Simulation summary

| crystal | system | functional | ρλ figure of merit for basal-plane transport [10⁻¹⁶ Ω m²] | ρ × λ parallel to the c axis [10⁻¹⁶ Ω m²] |
|---|---|---|---|---|
| AlB2-type TaB2 | P = 4 GPa | r²SCAN | 5.748 | 5.457 |